When an AsGaIn≡As• centre near the interface of Al$_{2}$O$_{3}$ on As-terminated In$_{0.5}$Ga$_{0.5}$As(001) (1.4 Å into the In0.5Ga0.5As from interface 2, the lower As-terminated (001) face of In0.5Ga0.5As against Al2O3, total charge 0, reaction: among the atoms of As-H + HCl, a step that breaks As-H, As-H and Ga-As and forms As-As and H-H) is calculated with HSE06 (remark: one path at one site in one model; not checked against measurements), the energy of the reaction's starting structure, taking the isolated uncharged passivated site plus HCl in vacuum as zero is -0.52 eV and the E$_{FS}$ relative to isolated neutral passivated site + HCl(g) is 0.54 eV.